H interstitial in amorphous Ga-Zn-O (Ga:Zn = 1:5) (150-atom sample no. 2) was studied in r2SCAN + transition-state theory (remark: a learned potential made the glass; the activation energy is too high, to judge by measurements), where its activation energy for defect diffusion (charge +1, 100–400 °C) equals 1.53 eV and its base-10 logarithm of the diffusivity prefactor D$_0$ in cm²/s in the +1 charge state, 100–400 °C equals -0.7.
Within HISS + transition-state theory with r2SCAN prefactors, H interstitial in amorphous Sn-Zn-O (Sn:Zn = 1:2) (mean over samples) (remark: a learned potential made the glass; the activation energy is too high, to judge by measurements on In-Ga-Zn oxides) is found to have an activation energy for defect diffusion (charge +1, 100–400 °C) of 1.26 eV.
V_O in a-In-Ga-Zn-O (In:Ga:Zn = 5:1:3) (168-atom sample no. 2) was studied in HISS + transition-state theory with r2SCAN prefactors (remark: a learned potential made the glass; not checked against measurements; corrected for the glass's own relaxation), where its activation energy for defect diffusion (charge +2, 100–400 °C) equals 1.91 eV and its base-10 logarithm of the diffusivity prefactor D$_0$ in cm²/s in the +2 charge state, 100–400 °C equals 1.4.